First-principles data

tetragonal tin sulfide (SnS$_3$) in #129 by OFR2 → theoretical band gap 0.00 eV
monoclinic CsRb$_2$I$_3$Br$_6$ in #12 by HSE06 hybrid DFT → theoretical band gap 2.98 eV
cubic hafnium oxide by HSE06@PBE → theoretical band gap 5.60 eV; vs experiment: HfO2 (phase not stated): band gap 5.65 eV (300 K)
triclinic Zn$_5$Te$_2$SSe$_2$ in #1, 39% unlike-species pairs, P1 ordering by HSE06 hybrid DFT → theoretical band gap 2.03 eV
ZnY2Pd3 in P4/mmm by LAK → theoretical band gap 0.00 eV
Hg3ZnBeTe5 in Pm by GW (G0W0@r2SCAN) → theoretical band gap 0.75 eV
orthorhombic intermetallic TaWIr$_3$Co$_3$ in #38 by HSE06 hybrid DFT → theoretical band gap 0.00 eV
monoclinic hafnium vanadium oxide (HfVO$_4$) in #12 by DFT (PBEsol) → theoretical band gap 0.23 eV
tetragonal intermetallic Mg$_4$Sc$_6$HfZr in #139, under biaxial strain of +1% in the (001) plane by HSE06 hybrid DFT → theoretical band gap 0.00 eV
trigonal intermetallic Co$_5$Pd$_4$Ni in #156, -2% [1$\bar{1}$00] uniaxial strain by DFT (PBEsol) → theoretical band gap 0.00 eV
cubic iron germanide (Fe$_{13}$Ge$_3$) in #221, under biaxial strain of +1.5% in the (001) plane by HISS → theoretical band gap 0.00 eV
orthorhombic In$_2$AlAsSb$_2$ in #22, +3% strain along [001], no Poisson relaxation by DFT (PBEsol) → theoretical band gap 0.00 eV